Simulation summary

With r²SCAN, we obtain for ScAm2NbO6 (P21/c) a nearest neighbours (Nb–O) of 2.02 Å, a nearest neighbours (Sc–O) of 2.10 Å and a nearest neighbours (Am–O) of 2.45 Å.
Calculations on Ca2CrSbO6 (P21/m) with r2SCAN+U yield an electron mass (at 6° from c) of 0.79 m_e, an electron mass (at 6° from the normal to the bc plane) of 0.87 m_e and an electron mass (along b) of 2.3 m_e.
Calculations on orthorhombic Cs4P3 (Cmcm, no. 63) with HSE yield a calculated least direct gap of 1.01 eV.
With r2SCAN+rVV10, we obtain for orthorhombic Ca3YSe4 (Cmmm, no. 65) an interband ε2 (0.5 eV) of 0.08, an interband ε2 (0.75 eV) of 0.05, an interband ε2 (1 eV) of 1.7, an interband ε2 (1.25 eV) of 0.91, an interband ε2 (1.5 eV) of 0.58 and an interband ε2 (2 eV) of 0.49.